Computed values

At the RPBE ΔSCF on r²SCAN+rVV10 geometries level, a surface Ru atom (bonded to 9 Ru, and to Hf of the adsorbate; 0.1 Å above the adsorbate-free surface's top heavy atom) beside intact adsorbed Hf(MeCp)2Me(OMe) on bare Ru(0001) (coverage 0.63 per nm²) (remark: its lab check passed, but had no case like this; partly dissociated, with a bond stretched by over 18%; at best metastable, as a reacted form is lower) shows a core-level Ru 3d5/2 binding energy (from the Fermi level, calibrated to one measured line) of 279.63 eV and a core-level Ru 3d5/2 binding-energy shift (relative to the substrate's own line) of -0.36 eV.
At the PBEsol ΔSCF on r²SCAN+rVV10 geometries level, a Ru atom (bonded to 8 C, and to Cu of the surface) of intact adsorbed RuCpEt(CO)2 on Cu(111) (clean surface) (at a coverage of 1.14/nm²) (remark: its lab check passed, but had no case like this; its calibration, in a metal, may not carry over; less sure for a transition metal in a compound) shows a core-level Ru 3d5/2 binding energy (from the Fermi level, calibrated to one measured line) of 280.63 eV.
At the PBEsol ΔSCF on r²SCAN+rVV10 geometries level, a Ru atom (in O2Ru; bonded to 2 O, and to 3 W of the surface) of reacted RuO4 (split into O2Ru (on W) and 2 × O (on W)) on W(110)-(2×1)-O (θ = 1/2, 3-fold hollow sites) (at a coverage of 0.88/nm²) (remark: its lab check passed, but had no case like this; its calibration, in a metal, may not carry over; other products may be lower; less sure for a transition metal in a compound) shows a core-level Ru 3d5/2 binding energy (from the Fermi level, calibrated to one measured line) of 279.13 eV.
According to PBEsol ΔSCF on r²SCAN+rVV10 geometries, a Ru atom (in HORu; bonded to O, and to O of the surface) of the adsorbed product of the step O-Ru(C5H5)* + H2O + H2O → O-Ru(OH)* + CpH + H2O (earlier: RuCp2 binds at O-H and loses Cp as CpH) on α-cristobalite SiO2(101) slab with single (Q3) silanols at a coverage of 4.9 nm⁻² (at a coverage of 0.61/nm²) (remark: its lab check passed, but had no case like this; its calibration, in a metal, may not carry over; the product may have lower forms; less sure, as electrons probably drifted into a level that the hole pulls down; about the mean of a spin-split line; functionals disagree widely; less sure for a transition metal in a compound) has a core-level Ru 3d5/2 binding energy (from the vacuum level of the adsorbate-free surface, calibrated to one measured line) of 287.77 eV.